{"compound": "PbTlTe2Cl2", "space_group": "P4mm, tetragonal", "method": "optB86b-vdW", "magnetic moment [μB/atom]": 0.00}
{"compound": "Ag4PO4I", "space_group": "P21/m, monoclinic", "method": "r2SCAN meta-GGA", "calculated density [g cm⁻³]": 6.52, "decomposition energy ΔE_d (compound minus competing phases) [meV per atom]": 3, "E_coh [eV/atom]": 3.80}